DFT results

Calculations on Pt5TlSi (space group P4/mmm) with r²SCAN yield an absorptive part of the interband relative permittivity at 0.5 eV of 46, an absorptive part of the interband relative permittivity at 0.75 eV of 28, an absorptive part of the interband relative permittivity at 1 eV of 42, an absorptive part of the interband relative permittivity at 1.25 eV of 43, an absorptive part of the interband relative permittivity at 1.5 eV of 28 and an absorptive part of the interband relative permittivity at 2 eV of 27.
Calculations on Pt2RhLa (space group R-3m) with r²SCAN yield an absorptive part of the interband relative permittivity at 0.5 eV of 96, an absorptive part of the interband relative permittivity at 0.75 eV of 45, an absorptive part of the interband relative permittivity at 1 eV of 38, an absorptive part of the interband relative permittivity at 1.25 eV of 43, an absorptive part of the interband relative permittivity at 1.5 eV of 42 and an absorptive part of the interband relative permittivity at 2 eV of 26.
With r²SCAN, we obtain for Pt3HfMg2 (space group P-3m1) an absorptive part of the interband relative permittivity at 0.5 eV of 121, an absorptive part of the interband relative permittivity at 0.75 eV of 53, an absorptive part of the interband relative permittivity at 1 eV of 25, an absorptive part of the interband relative permittivity at 1.25 eV of 13, an absorptive part of the interband relative permittivity at 1.5 eV of 8.9 and an absorptive part of the interband relative permittivity at 2 eV of 7.3.
Calculations on CuYPH (space group P4/nmm) with r²SCAN yield an absorptive part of the interband relative permittivity at 0.5 eV of 6.9, an absorptive part of the interband relative permittivity at 0.75 eV of 3.8, an absorptive part of the interband relative permittivity at 1 eV of 2.9, an absorptive part of the interband relative permittivity at 1.25 eV of 14, an absorptive part of the interband relative permittivity at 1.5 eV of 17 and an absorptive part of the interband relative permittivity at 2 eV of 16.
With r2SCAN+rVV10, we obtain for Y3As2 (space group P-3m1) an absorptive part of the interband relative permittivity at 3 eV of 7.2 and an absorptive part of the interband relative permittivity at 5 eV of 8.3.
With r²SCAN, we obtain for Ti2P (space group I4/mmm) an absorptive part of the interband relative permittivity at 0.5 eV of 55, an absorptive part of the interband relative permittivity at 0.75 eV of 38, an absorptive part of the interband relative permittivity at 1 eV of 40, an absorptive part of the interband relative permittivity at 1.25 eV of 35, an absorptive part of the interband relative permittivity at 1.5 eV of 30 and an absorptive part of the interband relative permittivity at 2 eV of 18.
With r²SCAN, we obtain for Al4Ag4Sc3 (space group Immm) an absorptive part of the interband relative permittivity at 3 eV of 11 and an absorptive part of the interband relative permittivity at 5 eV of 7.6.
Calculations on MgPdPtIn (space group F-43m) with r²SCAN yield an absorptive part of the interband relative permittivity at 0.5 eV of 61, an absorptive part of the interband relative permittivity at 0.75 eV of 19, an absorptive part of the interband relative permittivity at 1 eV of 6.8, an absorptive part of the interband relative permittivity at 1.25 eV of 3.4, an absorptive part of the interband relative permittivity at 1.5 eV of 3.0 and an absorptive part of the interband relative permittivity at 2 eV of 4.8.
With r²SCAN, we obtain for ScPd2Al2 (space group C2/m) an absorptive part of the interband relative permittivity at 3 eV of 13 and an absorptive part of the interband relative permittivity at 5 eV of 8.0.
With r²SCAN, we obtain for DyZnGa (space group P63/mmc) an absorptive part of the interband relative permittivity at 0.5 eV of 128, an absorptive part of the interband relative permittivity at 0.75 eV of 33, an absorptive part of the interband relative permittivity at 1 eV of 18, an absorptive part of the interband relative permittivity at 1.25 eV of 22, an absorptive part of the interband relative permittivity at 1.5 eV of 24 and an absorptive part of the interband relative permittivity at 2 eV of 12.
Calculations on IrCsP (space group P4/nmm) with r2SCAN+rVV10 yield an absorptive part of the interband relative permittivity at 3 eV of 6.2 and an absorptive part of the interband relative permittivity at 5 eV of 3.9.
Calculations on NiPd2As4 (space group C2/m) with r²SCAN yield an absorptive part of the interband relative permittivity at 0.5 eV of 67, an absorptive part of the interband relative permittivity at 0.75 eV of 67, an absorptive part of the interband relative permittivity at 1 eV of 46, an absorptive part of the interband relative permittivity at 1.25 eV of 36, an absorptive part of the interband relative permittivity at 1.5 eV of 32 and an absorptive part of the interband relative permittivity at 2 eV of 25.
Calculations on Hf5Ga2N3 (space group R-3m) with r²SCAN yield an absorptive part of the interband relative permittivity at 0.5 eV of 61, an absorptive part of the interband relative permittivity at 0.75 eV of 42, an absorptive part of the interband relative permittivity at 1 eV of 31, an absorptive part of the interband relative permittivity at 1.25 eV of 27, an absorptive part of the interband relative permittivity at 1.5 eV of 27 and an absorptive part of the interband relative permittivity at 2 eV of 26.
Calculations on Sc2NS (space group P6_3/mmc) with r²SCAN yield an absorptive part of the interband relative permittivity at 0.5 eV of 0.07, an absorptive part of the interband relative permittivity at 0.75 eV of 0.43, an absorptive part of the interband relative permittivity at 1 eV of 1.7, an absorptive part of the interband relative permittivity at 1.25 eV of 5.5, an absorptive part of the interband relative permittivity at 1.5 eV of 7.3 and an absorptive part of the interband relative permittivity at 2 eV of 9.0.
With r²SCAN, we obtain for Hf2Ni3Al (space group P63/mmc) an absorptive part of the interband relative permittivity at 0.5 eV of 98, an absorptive part of the interband relative permittivity at 0.75 eV of 70, an absorptive part of the interband relative permittivity at 1 eV of 44, an absorptive part of the interband relative permittivity at 1.25 eV of 30, an absorptive part of the interband relative permittivity at 1.5 eV of 26 and an absorptive part of the interband relative permittivity at 2 eV of 24.
With r²SCAN, we obtain for LiMgAuSn (space group F-43m) an absorptive part of the interband relative permittivity at 3 eV of 28 and an absorptive part of the interband relative permittivity at 5 eV of 3.9.